First-principles data

1. AsBa₄Br₂Rh [P2/m, #10]: r²SCAN mean distance from Br to its 6 nearest neighbours 3.528 Å
2. Br₂I₃InK₄ [C2/m, #12]: r²SCAN mean distance from Br to its 6 nearest neighbours 3.387 Å, mean distance from I to its 6 nearest neighbours 3.496 Å
3. BrCl₂I₃Rb₆ [C2, #5]: r²SCAN mean distance from Br to its 6 nearest neighbours 3.505 Å, mean distance from I to its 6 nearest neighbours 3.630 Å